DFT results

crystal  space group  case  method  relative energy vs. the Pm ordering with 42% heteroatomic pairs [meV per atom]
Mg3Zn5O8  Pm  Pm order with 54% unlike pairs  PBEsol  -1.498